AlCl3/Si(111):Cl, with each top-layer Si bonded to a single Cl, coverage 0.87 per nm², intact / r2SCAN+rVV10 (remark: not checked against measurements; counts from the monomer, though the vapour can be largely dimers) / adsorption energy, negative when adsorption is favourable -0.36 eV
clean (001) face of TiSi2 in the C54 structure, surface Ti atom (bonded to 8 Si, and to O of the adsorbate; level with the adsorbate-free surface's top heavy atom; one of 2 alike) beside intact adsorbed acetylacetone (enol), coverage 0.64 per nm² / PBEsol ΔSCF on r2SCAN+rVV10 geometries (remark: its lab check passed, but had no case like this; the thin slab distorts; the surface is metastable, as it has a lower form; its calibration, in a metal, may not carry over) / Fermi-referenced Ti 2p3/2 XPS binding energy calibrated to a single measured peak 454.01 eV
CaNiGeH (space group P4/nmm), r2SCAN structure / HSE06 hybrid DFT / ρ₀λ product along a (constant mean free path approximation) 10.9 ×10⁻¹⁶ Ω m² / resistivity–mean free path product for transport along c, constant-λ approximation 213 ×10⁻¹⁶ Ω m² / resistivity scaling figure of merit ρλ (constant-λ approximation, from orientation-averaged σ) 15.9 ×10⁻¹⁶ Ω m²
tetragonal (P42/nmc) HfO2 with Al on 6.25% of the cation sites and compensating vacancies on 1.56% of the O sites, clamped to the polar phase's (111) plane at +2% biaxial strain, in its own lowest orientation, one quasi-random Hf30Al2O63 cell / r2SCAN+rVV10 (remark: the tetragonal cell is distorted, and is tetragonal only on average) / density ρ 9.926 g/cm^3 / effective frequency of the polar phonons 211 1/cm
gas-phase AsF2Br fragmenting into AsFBr and atomic fluorine / ωB97M-V//ωB97X-D3(BJ) (remark: not checked against measurements) / bond dissociation energy at 0 K 4.68 eV
PtAl2 (platinum dialuminide) (space group No. 225) / RPBE + defect scattering theory (remark: not checked against measurements; this defect holds the excess only above a site fraction of about 6e-03 at 400 °C; spin-orbit coupling would change it) / dilute-limit residual resistivity increase per at.% of excess Al, off-stoichiometry accommodated by Al antisites on the Pt sublattice 3.93 uOhm cm
an O vacancy in a stack of amorphous HfO2 between Ti3AlC(001) electrodes, 3.6 Å from the electrode's outer plane at interface 2, in the amorphous HfO2, at a site bonded to 3 Hf, 7.2×10¹³ per cm² / r2SCAN meta-GGA (remark: one site in one model; far spins add noise; not checked against measurements) / formation energy at the metal gate Fermi level, chemical potential from O2 molecules 6.89 eV / scavenging energy for moving this site's O to an interstitial site inside the electrode (negative = favourable) 2.53 eV / scavenging energy for moving this site's O into an existing C vacancy in the electrode (negative = favourable) 1.03 eV / segregation energy of this site's O to the nearer interface (negative = segregation favored) 1.41 eV
amorphous In-Ga-Zn oxide (In:Ga:Zn = 1:1:4), random atom, defect-free / LAK ΔSCF on r2SCAN geometries (remark: not checked against measurements; a learned potential made the glass) / In 3d core-level binding energy shift relative to the In average in the defect-free film (maximum over 8 sites) 0.39 eV / dispersion (1 s.d.) of indium 3d core-level shifts among 8 sites 0.26 eV / mean O 1s core-level binding-energy shift over 32 sites (relative to the O mean in the defect-free film) -0.03 eV / XPS binding-energy shift of O 1s from the oxygen average in the defect-free film (lowest value among 32 sites) -0.66 eV / O 1s core-level binding energy shift relative to the O average in the defect-free film (maximum over 32 sites) 0.85 eV / dispersion (1 s.d.) of oxygen 1s core-level shifts among 32 sites 0.36 eV